Simulation summary

According to r²SCAN+U, CuAl6(PO4)4(OH)8·4H2O (P-1) has a calculated band gap of 2.4 eV.
According to GW (G0W0 from r²SCAN), wolframite-type InVO₄ has a calculated band gap of 3.0 eV.
According to HSE06 hybrid DFT, Sr₂CaSn₂ (C2/m, monoclinic) has a calculated band gap of 0.0 eV.
According to HSE06 hybrid DFT, CaFe2O4 (Pnma) has a calculated band gap of 2.8 eV. Experiment gives CaFe2O4 (Pnma) a band gap of 1.9 eV (p-type).
According to r2SCAN meta-GGA, CoPd₆Pt (C2/m, monoclinic) has a calculated band gap of 0.0 eV.
At the HSE06 hybrid DFT level, MgZnPtO4 (Imma) shows a calculated band gap of 2.7 eV.
According to r2SCAN meta-GGA, ZnIn₂Ga (R3m, rhombohedral) has a calculated band gap of 0.0 eV.
At the HSE06 hybrid DFT level, BiAlSCl₄ (I4̄, tetragonal) shows a calculated band gap of 3.8 eV.
According to HSE06 hybrid DFT, C₂₄H₂₈Ni₂ (P1̄, triclinic) has a calculated band gap of 2.2 eV.
According to GW (G0W0 from r²SCAN), sellaite (MgF₂) has a calculated band gap of 12.6 eV. As measured, MgF2 (P42/mnm) has a band gap of 12.2 eV.
At the HSE06 hybrid DFT level, Zr3SnN2 (P63/mmc) shows a calculated band gap of 0.0 eV.
According to HSE06 hybrid DFT, C11H8Br2 (P21) has a calculated band gap of 3.0 eV.